F6LiV (C2/m) ([001] axis strained uniaxially by -2.4%) was studied in DFT-PBEsol, where its energy relative to the unstrained cell equals 0.551 meV/atom and its uniaxial stress, positive in tension equals -0.551 GPa.
rhombohedral Al4C3 (under biaxial strain of -1.5% in the (11-20) plane) was studied in PET-OMAD-S (machine-learned potential), where its energy relative to the unstrained cell equals 5.535 meV/atom and its mean in-plane stress, positive in tension equals -5.197 GPa.
Within r2SCAN+rVV10, CdHgSTe (Pmm2) (under biaxial strain of +1.6% in the (001) plane) is found to have an energy relative to the unstrained cell of 1.700 meV/atom and a mean in-plane stress, positive in tension of 0.568 GPa.
Within PET-OMAD-S+D3(BJ) (machine-learned potential), C40 CrSi2 (P6222) (-3.6% uniaxial strain along [0001], other dimensions held) is found to have an energy relative to the unstrained cell of 21.08 meV/atom and a uniaxial stress, positive in tension of -17.56 GPa.
CdHgS3SeZn2 (Amm2) (under biaxial strain of +2.25% in the (100) plane) was studied in DFT-PBEsol, where its energy relative to the unstrained cell equals 7.902 meV/atom and its mean in-plane stress, positive in tension equals 2.463 GPa.
Within DFT (LDA), ordered Ge0.625Si0.375 (Cm) (under biaxial strain of -2% in the (010) plane) is found to have an energy relative to the unstrained cell of 10.22 meV/atom and a mean in-plane stress, positive in tension of -3.846 GPa.
BiGaO3 (Pcca) (+2.4% uniaxial strain along [001], other dimensions held) was studied in r2SCAN+D4, where its energy relative to the unstrained cell equals 2.669 meV/atom and its uniaxial stress, positive in tension equals 2.547 GPa.
Within DFT-r2SCAN, bct Si (I4/mmm) (under uniaxial strain of +1.5% in the [001] direction, other dimensions fixed) is found to have an energy relative to the unstrained cell of 2.924 meV/atom and a uniaxial stress, positive in tension of 2.906 GPa.
Within MACE-MPA-0 (machine-learned potential), rock-salt CdS (Fm-3m) (+3% biaxial strain in the (111) plane, other dimensions held) is found to have an energy relative to the unstrained cell of 17.57 meV/atom and a mean in-plane stress, positive in tension of 4.204 GPa.
Within DFT-PBEsol, CdSeTe3Zn3 (Amm2) (under biaxial strain of -0.5% in the (010) plane) is found to have an energy relative to the unstrained cell of 0.400 meV/atom and a mean in-plane stress, positive in tension of -0.459 GPa.
Within PET-OMat-S (machine-learned potential), MnGaGe (P4/nmm) (+2.25% shear strain between [110] and [001]) is found to have an energy relative to the unstrained cell of 1.451 meV/atom and a shear stress of 1.353 GPa.
Sc2InN3 (P-3m1) (-1.2% biaxial strain in the (0001) plane) was studied in TM, where its energy relative to the unstrained cell equals 5.483 meV/atom and its mean in-plane stress, positive in tension equals -5.774 GPa.
Zn4OTe3 (P-43m) (+3% biaxial strain in the (001) plane) was studied in r2SCAN+SOC, where its energy relative to the unstrained cell equals 9.044 meV/atom and its mean in-plane stress, positive in tension equals 2.031 GPa.
Within PET-OMat-S (machine-learned potential), Cu2GeHgS2Te2 (Fmm2) (under biaxial strain of -1.6% in the (010) plane) is found to have an energy relative to the unstrained cell of 4.054 meV/atom and a mean in-plane stress, positive in tension of -1.624 GPa.
Y2CN2O2 (P-3m1) (+2.25% shear strain between [11-20] and [1-100]) was studied in DFT-r2SCAN, where its energy relative to the unstrained cell equals 1.086 meV/atom and its shear stress equals 1.111 GPa.
Cr3Si-type PtV3 ((001) plane strained biaxially by +2.4%, remaining dimensions unchanged) was studied in CHGNet 0.3.0 (machine-learned potential), where its energy relative to the unstrained cell equals 20.74 meV/atom and its mean in-plane stress, positive in tension equals 8.985 GPa.
GaN ([11-20] axis strained uniaxially by +2.4%) was studied in PET-OMat-S (machine-learned potential), where its energy relative to the unstrained cell equals 6.166 meV/atom and its uniaxial stress, positive in tension equals 6.721 GPa.
Within DFT-PBEsol, F6HgMgNa2 (R3) (under uniaxial strain of +1% in the [1-100] direction, other dimensions fixed) is found to have an energy relative to the unstrained cell of 0.396 meV/atom and a uniaxial stress, positive in tension of 0.941 GPa.
ordered Si0.5Sn0.25Ge0.25 (Cc) ([001] axis strained uniaxially by +1%) was studied in DFT-PBEsol, where its energy relative to the unstrained cell equals 0.875 meV/atom and its uniaxial stress, positive in tension equals 1.180 GPa.
Within PBEsol+D3(BJ), AuNa3O (Pm-3m) (under biaxial strain of +2% in the (001) plane) is found to have an energy relative to the unstrained cell of 3.918 meV/atom and a mean in-plane stress, positive in tension of 1.722 GPa.
BaTa2O6 (P-31m) (+0.8% biaxial strain in the (0001) plane) was studied in BLYP, where its energy relative to the unstrained cell equals 1.737 meV/atom and its mean in-plane stress, positive in tension equals 2.123 GPa.
Nb2Pt (I4/mcm) (under biaxial strain of +1.6% in the (001) plane) was studied in PET-MAD-S 1.6 (machine-learned potential), where its energy relative to the unstrained cell equals 11.29 meV/atom and its mean in-plane stress, positive in tension equals 6.463 GPa.
Cu2Ga2STe3 (C2) (under biaxial strain of -1% in the (001) plane) was studied in DFT-r2SCAN, where its energy relative to the unstrained cell equals 1.570 meV/atom and its mean in-plane stress, positive in tension equals -1.023 GPa.
FrCdCl3 (Pm-3m) (+2.25% shear strain between [110] and [001]) was studied in r2SCAN+SOC, where its energy relative to the unstrained cell equals 0.751 meV/atom and its shear stress equals 0.363 GPa.
Mg6SeTe5 (R3) (under biaxial strain of +3% in the (10-10) plane) was studied in DFT-PBEsol, where its energy relative to the unstrained cell equals 9.853 meV/atom and its mean in-plane stress, positive in tension equals 1.682 GPa.
PMCA Cu2S4SnZn (under biaxial strain of -2.4% in the (001) plane) was studied in PET-OMAD-S (machine-learned potential), where its energy relative to the unstrained cell equals 5.631 meV/atom and its mean in-plane stress, positive in tension equals -1.970 GPa.
TiSi3C4 (Amm2) (-1% biaxial strain in the (001) plane) was studied in DFT-PBEsol, where its energy relative to the unstrained cell equals 2.366 meV/atom and its mean in-plane stress, positive in tension equals -3.419 GPa.
Lu2O7Ti2 (C2/m) ([001] axis strained uniaxially by -1.5%) was studied in r2SCAN+SOC, where its energy relative to the unstrained cell equals 1.280 meV/atom and its uniaxial stress, positive in tension equals -1.902 GPa.
Mg2Cd2Hg2TeS5 (C2) (+1.5% uniaxial strain along [010]) was studied in DFT-r2SCAN, where its energy relative to the unstrained cell equals 0.439 meV/atom and its uniaxial stress, positive in tension equals 0.369 GPa.
Within DFT-r2SCAN, C2SiTi (R3m) ([0001] axis strained uniaxially by -1%) is found to have an energy relative to the unstrained cell of 1.314 meV/atom and a uniaxial stress, positive in tension of -3.471 GPa.
D022 Ni3Ta (I4/mmm) ((001) plane strained biaxially by -3.6%, remaining dimensions unchanged) was studied in EAM (force field), where its energy relative to the unstrained cell equals 54.13 meV/atom and its mean in-plane stress, positive in tension equals -21.87 GPa.
Within DFT-HSE06, FeMnNb4Ta4 (Cmmm) ([010] axis strained uniaxially by +2.4%) (remark: doubtful) is found to have an energy relative to the unstrained cell of 6.405 meV/atom.